Task: estimate the r2SCAN result for Zn4Pd4Zr3 (space group Immm).
Answer: perceptual lightness L* 81, CIE a* 0.00, colour coordinate b* 8 and C* value in CIELAB color space 8

Task: estimate the r2SCAN result for Al8Ni3Y3 (space group C2/m).
Answer: perceptual lightness L* 78, CIE a* 2, colour coordinate b* 1 and C* value in CIELAB color space 2

Task: estimate the r2SCAN result for IrCd2Na3O6 (space group C2/m).
Answer: perceptual lightness L* 46, CIE a* -7, colour coordinate b* 2 and C* value in CIELAB color space 7

Q: What does r2SCAN give for TlAu3Cs4 (space group Pmm2)?
A: The perceptual lightness L* is 57, the CIE a* is -2, the colour coordinate b* is -6 and the C* value in CIELAB color space is 6.

Q: What does r2SCAN give for SnZnPd4Sc2 (space group R-3m)?
A: The perceptual lightness L* is 67, the CIE a* is 16, the colour coordinate b* is 2 and the C* value in CIELAB color space is 16.

Q: What does r2SCAN give for Rh2DyB2C (space group I4/mmm)?
A: The perceptual lightness L* is 76, the CIE a* is 0.00, the colour coordinate b* is -2 and the C* value in CIELAB color space is 2.

Task: estimate the r2SCAN+rVV10 result for TaSe2S (space group Cmcm).
Answer: perceptual lightness L* 61, CIE a* 2, colour coordinate b* -5 and C* value in CIELAB color space 5

Q: What does r2SCAN give for AlCu3La3 (space group Cmcm)?
A: The perceptual lightness L* is 84, the CIE a* is -4, the colour coordinate b* is 7 and the C* value in CIELAB color space is 8.